formula, functional, remark, activation barrier from the separately adsorbed reactants [eV]
the reaction CHCHCHCCHCH* + O* → CHCHCCHCCH* + OH* on Rh(100), r2SCAN+rVV10//rev-vdW-DF2, the same calculation in rev-vdW-DF2 missed its lab check, 1.71